Simulation summary

r²SCAN ΔSCF predicts that a Ti atom (bonded to 5 N at 2.05 to 2.16 Å; 2.2 Å from the defect's centre; 4.3 Å into the electrode from the electrode's other outer plane) at an N vacancy (4.3 Å into the electrode from the electrode's outer plane) in a stack of amorphous Al2O3 between TiN(001) electrodes with 5.2 more O per nm² (remark: atoms' shifts narrowly missed their lab check; one small model of the interface; the stack has a lower, rebuilt form) has a defect-induced shift in the Ti 2p binding energy of the same atom of -0.31 eV.